Computed values

When the Ta2Si/O-terminated diamond(001) contact is calculated with r2SCAN with HSE06 band edges (remark: this method failed its lab check), the electron barrier is 3.18 eV and the hole barrier is 2.11 eV.